Calculated properties

At the DFT-r2SCAN level, a (001)-oriented CaBe2N2 surface (I4/mcm) shows a γ_surf of 1.08 J m⁻².
According to DFT-r2SCAN, a (112)-oriented CoCuBe2 surface (P4/mmm) has a γ_surf of 2.60 J m⁻².